With transition-state theory on ωB97M-V//r2SCAN+rVV10, we obtain for the reaction RuCpEt(CO)2 → Ru(C5H5)Et(CO)* + CO (RuCpEt(CO)2 = dicarbonyl(cyclopentadienyl)(ethyl)ruthenium) at a full inhibitor layer of (dimethylamino)trimethylsilane (bound by SiMe3(NMe2) + H* → SiC3H9* + C2H7N; 2.8 per nm²) on amorphous SiO2 with 4.1 OH per nm² (1.45 nm² cell, gas at 10 Pa) (remark: not checked against measurements; from a constrained structure, not a true saddle; one patch of a glass that a learned potential made; the final products' energy is unknown; the slab has a lower form; with estimated vibrations) a log10 of net reaction events per site per second at 150 °C, disregarding competing reactions of -44.4, a log10 of net reaction events per site per second at 250 °C, disregarding competing reactions of -36.1 and a log10 of net reaction events per site per second at 350 °C, disregarding competing reactions of -30.5.